Task: estimate the DD-RSH-CAM result for Ag at an interstitial site in h-boron nitride (P63/mmc).
Answer: shortest Ag–N bond length, q = +1 2.28 Å, shortest Ag–B bond length, q = 0 2.18 Å and shortest Ag–B bond length, q = -1 2.25 Å

Task: estimate the r²SCAN result for interstitial Ag in wurtzite AlN (P63mc) (remark: this charge state isn't settled).
Answer: shortest Ag–N bond length, q = +2 2.05 Å, shortest Ag–N bond length, q = +1 2.05 Å, shortest Ag–N bond length, q = 0 2.08 Å and shortest Ag–N bond length, q = -1 2.07 Å

Q: What does DD-RSH-CAM give for Ag at the Si position in β-trisilicon tetranitride (P63/m)?
A: The shortest Ag–N bond length, q = +1 is 1.93 Å, the off-center distance of the Ag dopant, charge state +1 is 0.53 Å, the shortest Ag–N bond length, q = 0 is 1.99 Å, the off-center distance of the Ag dopant, charge state 0 is 0.17 Å, the shortest Ag–N bond length, q = -1 is 2.01 Å and the off-center distance of the Ag dopant, charge state -1 is 0.16 Å.